Calculations on ScZr2As [Cmcm] with r²SCAN+D3(BJ) yield an E_form of -0.84 eV atom⁻¹.
With r²SCAN+rVV10, we obtain for triclinic C₁₀ZnMn₂O₁₀ [P1̄] an E_form of -0.78 eV atom⁻¹.
With HSE06 hybrid DFT, we obtain for monoclinic InAu₆Ag₂Sb [C2] an E_form of -0.06 eV atom⁻¹.
Calculations on monoclinic AuAsTe [C2/c] with DFT (PBEsol) (remark: doubtful: it relaxed to a cell whose proportions differ from the given one's by over 8%) yield an E_form of -0.05 eV atom⁻¹.
With MACE-MPA-0 (machine-learned potential), we obtain for triclinic AlPTe₂Se₂ [P1] an E_form of -0.23 eV atom⁻¹.
Calculations on orthorhombic Al₂B₃As₃Sb₂ [Imm2] with DFT (PBEsol) yield an E_form of 0.20 eV atom⁻¹.
Calculations on tetragonal AgRu₂Nb [P4/mmm] with LAK (remark: doubtful: it includes the strain energy of another functional's geometry) yield an E_form of 0.21 eV atom⁻¹.
With PBEsol+D3(BJ), we obtain for monoclinic CaClI [C2/m] an E_form of -2.45 eV atom⁻¹.
With HSE06 hybrid DFT, we obtain for trigonal Zn₅PbS₅Se [P3m1] (remark: doubtful: it includes the strain energy of another functional's geometry) an E_form of -0.79 eV atom⁻¹.
With SCAN, we obtain for monoclinic InAlHgSe₂Te₂ [C2] (remark: doubtful: it includes the strain energy of another functional's geometry) an E_form of -0.52 eV atom⁻¹.
Calculations on orthorhombic Y₂In₂B₃N₇ [Imm2] with PET-OMat-S (machine-learned potential) yield an E_form of -0.26 eV atom⁻¹.
Calculations on tetragonal HfO₂ with r2SCAN meta-GGA yield an E_form of -3.88 eV atom⁻¹. In the lab, HfO2 (phase not stated) shows a formation enthalpy of -273.6 kcal/mol (298.15 K, combustion calorimetry).
Calculations on Ti2Ru2CoCuAl2 [P-4m2] with r2SCAN meta-GGA yield an E_form of -0.64 eV atom⁻¹.
Calculations on rhombohedral SnMgPb₃Se₅ [R3̄m] (R3̄m ordering, 33% unlike pairs) with HSE06 hybrid DFT (remark: doubtful: it includes the strain energy of another functional's geometry) yield an E_form of -0.69 eV atom⁻¹.
With DFT-LDA, we obtain for orthorhombic Hg₃Cd₂S₂Te₃ [Imm2] (remark: doubtful: it includes the strain energy of another functional's geometry) an E_form of -0.23 eV atom⁻¹.
With DFT (PBEsol), we obtain for tetragonal Al₄CoGd₂Si₂ [I4/mmm] an E_form of -0.66 eV atom⁻¹.
With MS2, we obtain for ZnHg3Te4 [Amm2] (remark: doubtful: it includes the strain energy of another functional's geometry) an E_form of -0.21 eV atom⁻¹.
Calculations on monoclinic In₂SeS [Cm] with SCAN (remark: doubtful: it includes the strain energy of another functional's geometry) yield an E_form of -0.65 eV atom⁻¹.
Calculations on monoclinic GaAlSSe₂ [Cm] (Cm ordering, 57% unlike pairs) with r2SCAN meta-GGA yield an E_form of -0.91 eV atom⁻¹.
Calculations on tetragonal ZnCd₂MgS₄ [P4̄2m] with DFT-LDA yield an E_form of -0.94 eV atom⁻¹.
Calculations on ThPb [P4/mmm] with r2SCAN meta-GGA yield an E_form of -0.40 eV atom⁻¹.
Calculations on cubic SnHgSr₂ [Pm3̄m] with GAM (remark: doubtful: it includes the strain energy of another functional's geometry) yield an E_form of -0.29 eV atom⁻¹.
With DFT-LDA, we obtain for tetragonal NiRh₅ [P4/mmm] (remark: doubtful: it includes the strain energy of another functional's geometry) an E_form of 0.03 eV atom⁻¹.
Calculations on Sc3Ag3VTe8 [R-3m] with HSE06 hybrid DFT yield an E_form of -0.84 eV atom⁻¹.